Compound	Space group	Case	Functional	Remark	Result
UCoP2	P4/nmm	uniaxial ε_[001] = +3%, ε⊥ = 0	LDA	doubtful	strain energy Es 6.938 meV/atom; uniaxial tensile stress (negative in compression) 4.268 GPa
BaSrAu2S2F2	P4mm	-	vdW-DF2	without LO-TO splitting	top zone-centre optical mode 282 cm^-1
anti-La2O3-type Mg3N2	-	-	PBEsol	-	median energy of optical transitions 6.183 eV
Rh2CoIn	I4/mmm	-	vdW-DF2	-	mean density of states in a window of roughly ±0.2 eV centred on EF 1.326 states/eV per atom; Fermi velocity averaged over the Fermi surface 2.113 10⁵ m/s; electron spin polarization in an energy window around EF -64.95 %; maximum atom-resolved spin moment 1.963 μB
CuGe2	C2/m	-	r²SCAN	-	ΔHf 0.28 eV per atom
AgAuS2	C2/m	(010) plane strained biaxially by +2.25%	r²SCAN-L	-	reflectivity at 589 nm 42.31 %; index of refraction at 589 nm 2.835; extinction coefficient at 589 nm 2.225; index of refraction at 193 nm 1.636; extinction coefficient at 193 nm 1.951
CdWSe4	P2/c	-	r²SCAN	doubtful: it includes the strain energy of another functional's geometry	ΔHf -0.30 eV per atom
Mn2Co3Pt4Ni3	P2/m	(001) plane strained biaxially by +1.5%	PBEsol	-	mean density of states in a window of roughly ±0.4 eV centred on EF 1.301 states/eV per atom; electron spin polarization in an energy window around EF -20.80 %; maximum atom-resolved spin moment 3.242 μB; strain energy Es 3.890 meV/atom; mean biaxial stress (tension positive) 3.418 GPa
Cu3Li	Pm-3m	-	r²SCAN	-	mean density of states in a window of roughly ±0.2 eV centred on EF 0.309 states/eV per atom
CrAu5	C2/m	-	PBEsol+SOC	-	mean density of states in a window of roughly ±0.4 eV centred on EF 0.457 states/eV per atom; maximum atom-resolved spin moment 3.564 μB; maximum absolute site-resolved orbital moment m_orb 0.026 μB
SrSc2HfO6	R-3	-	evGW0@PBEsol	-	computed band gap 6.98 eV
HfN	P6_3/mmc	P63/mmc symmetry prior to optimization	revTPSS	-	mean density of states in a window of roughly ±0.2 eV centred on EF 0.259 states/eV per atom
TiVPt2Se8	P2/m	-	GAM	-	net magnetization 0.10 μ_B/atom
Pd3NiZn2	P4/mmm	-	PBEsol+SOC	-	net magnetization 0.09 μ_B/atom
AgZnBi	C2/m	(010) plane strained biaxially by +2.4%	PET-OMat-S (machine-learned potential)	-	atomic volume 23.7 Å³/atom
Ni6SiGe	R-3m	+1.5% [0001] uniaxial strain	r²SCAN	-	mean density of states in a window of roughly ±0.4 eV centred on EF 0.635 states/eV per atom; strain energy Es 2.358 meV/atom; uniaxial tensile stress (negative in compression) 4.720 GPa